When ordered Ba$_{0.5}$Ca$_{0.5}$As$_{6}$ (space group Pm) is calculated with MVS, the electronic density of states near the Fermi level (within about 0.4 eV) is 0.239 states/eV per atom.
When Al$_{6}$AgCuNi$_{4}$ (space group C2/m) (on the lattice of Ti4CuAgAl6) is calculated with r²SCAN+rVV10, the electronic density of states near the Fermi level (within about 0.4 eV) is 0.437 states/eV per atom.
When A15 Nb3Si (space group Pm-3n) is calculated with TM, the electronic density of states near the Fermi level (within about 0.4 eV) is 1.082 states/eV per atom.
When SnTa (space group Cmmm) is calculated with rev-vdW-DF2, the electronic density of states near the Fermi level (within about 0.4 eV) is 0.552 states/eV per atom.